First-principles data

strontium disulfide (SrS<sub>2</sub>) in #140 was studied in r2SCAN+rVV10, where its bulk elastic modulus equals 56 GPa.

Within DFT (r2SCAN), Li<sub>4</sub>Ta<sub>2</sub>O<sub>7</sub> in #99 is found to have a net magnetization of 0.0 Bohr magnetons per atom.

Pr<sub>2</sub>Ga in #194 was studied in DFT (r2SCAN), where its g<sub>d</sub>(E<sub>F</sub>) of Pr equals 1.46 per eV per Pr atom.

CaFeSiO<sub>5</sub> in #15 was studied in a study of an altermagnet's splitting in HSE06 (with r2SCAN's k-mesh correction) (remark: from a coarse k-mesh), where its mean AM spin splitting at the HSE06 level equals 0.055 eV.

Ba2Ti2O5 in P4/mmm was studied in DFT (r2SCAN), where its net magnetization equals 0.0 Bohr magnetons per atom.

Within r2SCAN+rVV10, Hg3TiS2Cl6 in P-3m1 is found to have a theoretical VBM–CBM gap of 2.1 eV.

Cs<sub>2</sub>MgMnF<sub>6</sub> in #123 was studied in r2SCAN+U, where its maximum local moment m<sub>max</sub> equals 4.29 Bohr magnetons, its μ_0M_s equals 0.00 T and its ferromagnetic stabilization energy relative to the lowest competing magnetic order equals -7 meV per magnetic atom.

beta-molybdenum diboride in #166 was studied in DFT (r2SCAN), where its D<sub>calc</sub> equals 7.14 g cm⁻³, its cohesive energy equals 6.45 eV/atom and its density of states at the Fermi energy equals 0.304 per eV per atom. In the lab, it shows a density of 7.12 g/cm³ (rhomb). In the lab, MoB2 (phase not stated) shows a cohesive energy of 446.1 kcal/mol (derived from the formation enthalpy).